ScAl3 in Pm-3m, No. 221, Br bound to the Al vacancy, Br coordinated by 4 Sc and 8 Al / PBEsol on rescaled r2SCAN geometries (remark: not checked against measurements) / binding energy of interstitial Br to the vacancy (positive if they attract, without zero-point energy) 4.00 eV / binding energy of interstitial Br to the vacancy (positive if they attract, with zero-point energy from r2SCAN) 4.00 eV
Ti2N in P42/mnm, No. 136, Br bound to the Ti vacancy, Br coordinated by 4 N and 5 Ti / PBEsol on rescaled r2SCAN geometries (remark: not checked against measurements) / binding energy of interstitial Br to the vacancy (positive if they attract, without zero-point energy) 3.51 eV / binding energy of interstitial Br to the vacancy (positive if they attract, with zero-point energy from r2SCAN) 3.52 eV
Mo3Si in Pm-3n, No. 223, Br bound to the Mo vacancy, Br coordinated by 6 Mo and 3 Si / RPBE on rescaled r2SCAN geometries (remark: not checked against measurements; the small cell strains the interstitial, raising its energy) / binding energy of interstitial Br to the vacancy (positive if they attract, without zero-point energy) 6.83 eV / binding energy of interstitial Br to the vacancy (positive if they attract, with zero-point energy from r2SCAN) 6.85 eV